First-principles data

strontium aluminum germanide Sr2Al3Ge [R-3m] by r2SCAN => electron-phonon resistivity at 300 K 30.5 micro-ohm cm
intermetallic LaAu4In2 [I4/mmm] by r2SCAN => electron-phonon resistivity at 300 K 25.8 micro-ohm cm